DFT (PBEsol) predicts that the Nb-Ag compound NbAg (P4/nmm, tetragonal) has a density of electronic states g(E) within roughly 0.2 eV on either side of the Fermi level of 0.806 states/eV per atom, an average band velocity magnitude at E_F of 3.878 10⁵ m/s, a shear modulus (VRH average) of 50.69 GPa, an E_Hill of 136.8 GPa, a stiffness matrix element C11 of 190.1 GPa and a stiffness matrix element C12 of 165.2 GPa.
MS2 predicts that LiTiPb2O6 (I4/m) has a density of electronic states g(E) within roughly 0.2 eV on either side of the Fermi level of 0.294 states/eV per atom.